CaInNbO5 [C2/c] | r²SCAN | hole mass 11° off the bc-plane normal: 2.2 m₀ | mh* (11° from c): 4.1 m₀
Sm3Cu4Ge4 [Immm] | r²SCAN | bare conduction-electron plasma energy Ep: 3.13 eV | minimum Drude plasma frequency over polarization directions: 2.50 eV | energy of the lowest-lying plasmon: 15.38 eV | fraction of incident sunlight absorbed by an opaque specimen: 51 % | luminous transmittance T_lum for a 10 nm thin film: 27 % | bandwidth of hyperbolic dispersion: 0.00 eV